1. SiH3N(CH3)2 adsorbed on Ni/Si-terminated NiSi(111) precovered with 1.9 (EtCp) per nm², 1.54 nm² cell: RPBE//rev-vdW-DF2 (remark: the same calculation in rev-vdW-DF2 missed its lab check on clean surfaces) adsorption energy, with more negative values meaning stronger binding 0.60 eV
2. MoH2Cp2 adsorbed on Si-terminated tetragonal MoSi2(112) precovered with 3.0 (Cp) per nm², cell cross-section 1.65 nm^2: RPBE//rev-vdW-DF2 (remark: the same calculation in rev-vdW-DF2 missed its lab check on clean surfaces; the search may have missed a lower arrangement of the layer) adsorption energy, with more negative values meaning stronger binding 1.31 eV
3. CH4* on NbSi2(10-12) (Si-terminated) with 3.9 Cl per nm² pre-adsorbed, cell cross-section 1.53 nm^2: r²SCAN+rVV10//rev-vdW-DF2 (remark: the same calculation in rev-vdW-DF2 missed its lab check on clean surfaces) adsorption energy, with more negative values meaning stronger binding -0.16 eV, weakening of adsorption relative to the clean surface (positive if weaker) -0.02 eV
4. GaCl3 adsorbed on Si(111), with one H on each top Si atom, coverage 0.87 per nm², intact: ωB97M-V//r²SCAN+rVV10 (remark: not checked against measurements; counts from the monomer, though the vapour can be largely dimers) Ead (negative values indicate attraction to the surface) -0.54 eV
5. atomic Cl adsorbed on Co/Si-terminated CoSi(100) precovered with 3.2 Me-amd per nm², 1.56 nm² cell, Me-amd: N,N'-dimethylacetamidinate: RPBE//rev-vdW-DF2 (remark: the same calculation in rev-vdW-DF2 missed its lab check on clean surfaces; the layer rearranges into a lower form than its reference) adsorption energy, with more negative values meaning stronger binding -2.84 eV
6. O2 adsorbed on Ir(211) with an O precoverage of 9.1 nm⁻², cell cross-section 1.09 nm^2: r²SCAN+rVV10//rev-vdW-DF2 (remark: the same calculation in rev-vdW-DF2 missed its lab check on clean surfaces; the layer rearranges into a higher form than its reference, and a lower one may exist; the layer has a lower arrangement that the search missed; the search may have missed a lower arrangement of the layer) adsorption energy, with more negative values meaning stronger binding -1.21 eV
7. N2 on rutile TiO2(110) with a chlorinated surface of 2.6 terminal and 2.6 bridging Cl per nm², not dissociated, surface concentration 0.87E14 cm-2: r²SCAN+rVV10 (remark: not checked against measurements; depends on the slab's thickness) Ead (negative values indicate attraction to the surface) -0.43 eV
8. SiH2I2 adsorbed on Si-terminated PtSi(011) (axes b < a < c) precovered with 6.3 I per nm², 1.58 nm² cell: RPBE//rev-vdW-DF2 (remark: the same calculation in rev-vdW-DF2 missed its lab check on clean surfaces; the surface itself rearranges) adsorption energy, with more negative values meaning stronger binding 0.34 eV
9. CH3 adsorbed on Al-terminated RuAl(100) precovered with 14.9 F per nm², 1.07 nm² cell: RPBE//rev-vdW-DF2 (remark: the same calculation in rev-vdW-DF2 missed its lab check on clean surfaces; the surface itself rearranges) adsorption energy, with more negative values meaning stronger binding -0.16 eV, weakening of adsorption relative to the clean surface (positive if weaker) 1.87 eV
10. ClF3 adsorbed on α-cristobalite SiO2(101) with 4.9 F per nm², coverage 0.61 per nm², intact: RPBE-D3//r²SCAN+rVV10 (remark: not checked against measurements) Ead (negative values indicate attraction to the surface) -0.21 eV
11. Ru(C2H5)Cp(CO)2 adsorbed on Ru(10-15) precovered with 8.9 CO per nm², cell cross-section 1.69 nm^2: RPBE//rev-vdW-DF2 (remark: the same calculation in rev-vdW-DF2 missed its lab check on clean surfaces) adsorption energy, with more negative values meaning stronger binding 2.02 eV
12. SiHMe3 adsorbed on aminated monoclinic HfO2(001), with 3.8 bridging NH2 and 3.8 bridging OH per nm², coverage 0.95 per nm², intact: rev-vdW-DF2//r²SCAN+rVV10 (remark: not checked against measurements; the surface is metastable, as it has a lower form) Ead (negative values indicate attraction to the surface) -0.48 eV
13. MoOCl4 adsorbed on clean Ge(100)-(2×2), primitive cell, buckled dimers, not dissociated, surface concentration 0.78E14 cm-2: RPBE-D3//r²SCAN+rVV10 (remark: the same calculation in r2SCAN+rVV10 missed its lab check; at best metastable, as a reacted form is lower in r2SCAN+rVV10) Ead (negative values indicate attraction to the surface) -2.08 eV
14. Al(C2H5)3 on Al/Ir-terminated IrAl(110) with 3.9 preadsorbed C2H5 per nm², cell cross-section 1.02 nm^2: rev-vdW-DF2 (remark: this method missed its lab check on clean surfaces; an adsorbed state may be short-lived; it may split as it lands) adsorption energy, with more negative values meaning stronger binding -1.04 eV
15. CO adsorbed on GaAs(110) with one OH on each top Ga and one H on each top As, not dissociated, surface concentration 0.74E14 cm-2: rev-vdW-DF2//r²SCAN+rVV10 (remark: not checked against measurements; the surface is metastable, as it has a lower form; at best metastable, as a reacted form is lower in r2SCAN+rVV10) Ead (negative values indicate attraction to the surface) -0.18 eV
16. H2 adsorbed on the Mo(321) surface precovered with 3.0 × 10^14 (CH3)3CN/cm², cell cross-section 1.67 nm^2: optB88-vdW//rev-vdW-DF2 (remark: the same calculation in rev-vdW-DF2 missed its lab check on clean surfaces; the layer rearranges into a higher form than its reference, and a lower one may exist; an adsorbed state may be short-lived; it may split as it lands; the layer has a lower arrangement that the search missed; the search may have missed a lower arrangement of the layer) adsorption energy, with more negative values meaning stronger binding -0.16 eV
17. Zn(C2H5)2 adsorbed on the Rh(111) surface with 1.9 preadsorbed acetylacetonate ligands per nm², 1.57 nm² cell, acac: acetylacetonate: optB88-vdW//rev-vdW-DF2 (remark: the same calculation in rev-vdW-DF2 missed its lab check on clean surfaces; an adsorbed state may be short-lived; only a state on top of the layer, and a chemisorbed one may have been missed; it may split as it lands) adsorption energy, with more negative values meaning stronger binding -0.58 eV
18. atomic N adsorbed on fluorinated monoclinic ZrO2(001), with 7.5 bridging F per nm², at an adsorbate coverage of 0.93 per square nanometre: rev-vdW-DF2//r²SCAN+rVV10 (remark: not checked against measurements; a bond of the surface opens) Ead (negative values indicate attraction to the surface) -2.05 eV, Ead referenced to 0.5 N2 3.11 eV
19. SiH2(NEt2)2 adsorbed on fluorinated bixbyite Y2O3(111), with 3.1 bridging F per nm², coverage 0.52 per nm², intact: RPBE-D3//r²SCAN+rVV10 (remark: not checked against measurements) Ead (negative values indicate attraction to the surface) -1.53 eV
20. Si3H8 adsorbed on Ni-terminated δ-Ni2Si(100) (axes b < a < c) precovered with 2.9 CH2CHCH2 per nm², cell cross-section 1.05 nm^2: rev-vdW-DF2 (remark: this method missed its lab check on clean surfaces; the layer rearranges into a higher form than its reference, and a lower one may exist; an adsorbate has partly split; it may split as it lands) adsorption energy, with more negative values meaning stronger binding -2.13 eV, weakening of adsorption relative to the clean surface (positive if weaker) 1.37 eV
21. SiMe2(NMe2)2 adsorbed on fluorinated bixbyite In2O3(111), with 3.4 bridging F per nm², coverage 0.56 per nm², intact: RPBE-D3//r²SCAN+rVV10 (remark: not checked against measurements; a bond of the surface opens) Ead (negative values indicate attraction to the surface) -1.03 eV
22. Ni(iPr-dad)2 adsorbed on Al-terminated NiAl(100), iPr-dad: 1,4-diisopropyl-1,4-diazabutadiene: RPBE//rev-vdW-DF2 (remark: the same calculation in rev-vdW-DF2 missed its lab check) adsorption energy, with more negative values meaning stronger binding 0.00 eV, formation energy taking Ni(s), CH4(g), NH3(g) and H2(g) as the reference states 19.50 eV
23. HCl adsorbed on Si-terminated CoSi2(111) precovered with 10.8 H per nm², 1.12 nm² cell: optB88-vdW//rev-vdW-DF2 (remark: the same calculation in rev-vdW-DF2 missed its lab check on clean surfaces) adsorption energy, with more negative values meaning stronger binding -0.29 eV, weakening of adsorption relative to the clean surface (positive if weaker) -0.04 eV
24. SiCl4 on the Si-terminated TiSi2(111) slab (Strukturbericht C54, initial F adatom density 13.2 per nm²), cell cross-section 1.36 nm^2: RPBE//rev-vdW-DF2 (remark: the same calculation in rev-vdW-DF2 missed its lab check on clean surfaces; the surface itself rearranges; the layer rearranges into a lower form than its reference; the layer has a lower arrangement that the search missed; the search may have missed a lower arrangement of the layer; may include a further rebuilding of the surface; the layer is metastable) adsorption energy, with more negative values meaning stronger binding 0.16 eV, weakening of adsorption relative to the clean surface (positive if weaker) -0.05 eV
25. CuCl* on Al/Cu-terminated θ-CuAl2(101): r²SCAN+rVV10//rev-vdW-DF2 (remark: the same calculation in rev-vdW-DF2 missed its lab check) adsorption energy, with more negative values meaning stronger binding -4.01 eV, E_form (ref. Cu(s), HCl(g), H2(g)) -1.54 eV
26. O2 on InP(100) (2×2) with P dimers each bearing a single H, not dissociated, surface concentration 0.72E14 cm-2: HSE06-D3//r²SCAN+rVV10 (remark: not checked against measurements; a bond of the surface opens) Ead (negative values indicate attraction to the surface) -1.14 eV
27. SiH2Cl2 adsorbed on GaN(10-10) with one NH2 on each top Ga and one H on each top N, not dissociated, surface concentration 1.01E14 cm-2: r²SCAN+rVV10 (remark: not checked against measurements) Ead (negative values indicate attraction to the surface) -1.24 eV
28. octafluorocyclobutane adsorbed on bare AlN(10-10), coverage 1.08 per nm², intact: HSE06-D3//r²SCAN+rVV10 (remark: not checked against measurements) Ead (negative values indicate attraction to the surface) -0.52 eV
29. Hf(NMe2)4 adsorbed on fluorinated rutile SnO2(110), with 4.7 terminal F and 4.7 bridging F per nm², not dissociated, surface concentration 0.78E14 cm-2: r²SCAN+rVV10 (remark: not checked against measurements; a lower structure may have been missed; depends on the slab's thickness; at best metastable, as a reacted form is lower in r2SCAN+rVV10) Ead (negative values indicate attraction to the surface) -2.82 eV
30. O2 on β-Si3N4(0001) with 6.0 Cl and 6.0 NH per nm², not dissociated, surface concentration 0.67E14 cm-2: r²SCAN+rVV10 (remark: not checked against measurements) Ead (negative values indicate attraction to the surface) -0.10 eV
31. NH2/amorphous Al2O3 adsorption system with a bare substrate, not dissociated, surface concentration 0.90E14 cm-2: RPBE-D3//r²SCAN+rVV10 (remark: not checked against measurements; one small patch, and a learned potential made the glass) Ead (negative values indicate attraction to the surface) -1.65 eV
32. WF6/N(CH3)2-covered tetragonal WSi2(112) (Si-terminated, 3.2 N(CH3)2/nm²), cell cross-section 1.24 nm^2: optB88-vdW//rev-vdW-DF2 (remark: the same calculation in rev-vdW-DF2 missed its lab check on clean surfaces) adsorption energy, with more negative values meaning stronger binding -1.28 eV, weakening of adsorption relative to the clean surface (positive if weaker) -0.15 eV